DFT results

C15 NaAu2 | PBEsol with spin–orbit coupling | highest phonon energy 26 meV
ZrTi3Sb2P2 [P3m1] | PBEsol with spin–orbit coupling | highest phonon energy 51 meV
Y4ZnS3 (yttrium zinc sulfide) [I4/mmm] | DFT (r2SCAN) | highest phonon energy 35 meV
ScSi3 [Cmcm] | DFT (r2SCAN) | highest phonon energy 56 meV
Ti2NbC (titanium niobium carbide) [C2/m] | DFT (r2SCAN) | highest phonon energy 88 meV
NdSb2 (neodymium antimonide) [Cmce] | DFT (r2SCAN) | highest phonon energy 22 meV
WAl12 intermetallic [Im-3] | DFT (r2SCAN) | highest phonon energy 48 meV
SmPdZn intermetallic [P-62m] | DFT (r2SCAN) | highest phonon energy 21 meV
NiAs-type PtSn [P6_3/mmc] | DFT (r2SCAN) | highest phonon energy 25 meV
YAu intermetallic [Cmcm] | PBEsol with spin–orbit coupling | highest phonon energy 20 meV
Sc3AlO (scandium aluminum oxide) [Cmcm] | DFT (r2SCAN) | highest phonon energy 51 meV
NdPdAs [P63/mmc] | DFT (r2SCAN) | highest phonon energy 30 meV
ZrAs2 (zirconium arsenide) [Pnma] | DFT (r2SCAN) | highest phonon energy 33 meV
MgAl2O4 spinel, hole carriers | PBEsol on HSE06 bands with spin–orbit coupling | highest phonon energy 106 meV
PrMg3 intermetallic [Fm-3m] | DFT (r2SCAN) | highest phonon energy 29 meV
BaZn(CO3)F2 [P6_3/m], n-type carriers | PBEsol on HSE06 bands | highest phonon energy 192 meV
MgPdAgIn [F-43m] | DFT (r2SCAN) | highest phonon energy 30 meV
fluorite-type PtSn2 | PBEsol with spin–orbit coupling | highest phonon energy 22 meV
Ni3P (nickel phosphide) [Cmcm] | DFT (r2SCAN) | highest phonon energy 56 meV
HfZr2N3 (hafnium zirconium nitride) [P-3m1] | PBEsol with spin–orbit coupling | highest phonon energy 66 meV
cristobalite-like GeSe2 [I-42d], n-type carriers | PBEsol on HSE06 bands with spin–orbit coupling | highest phonon energy 39 meV
SO3 [P21/c], electrons | PBEsol on HSE06 bands (remark: The power factor isn't converged with the carriers' mesh of wavevectors) | highest phonon energy 188 meV
ZrNiAl-type LaPtSn | DFT (r2SCAN) | highest phonon energy 21 meV
MgZn2-type CaCd2 | DFT (r2SCAN) | highest phonon energy 21 meV